{"compound": "hydroxylated α-cristobalite SiO2(101) (single silanols, 4.9 OH/nm²)", "system": "O atom (in Cl3HMoO; bonded to H and Mo; accepting an H bond from O, donating an H bond to O) of the adsorbed product of the step O-MoCl4* + H2O → O-MoCl3(OH)* + HCl (earlier: MoCl5 binds at O-H and loses Cl as HCl), at a coverage of 0.61/nm²", "method": "PBEsol ΔSCF on r2SCAN+rVV10 geometries", "remark": "its lab check passed, but had no case like this; the product may have lower forms", "oxygen 1s ionisation energy referred to the adsorbate-free surface's vacuum level after calibration against a single measured line [eV]": 537.78, "O 1s binding energy shift relative to the substrate peak [eV]": -0.17}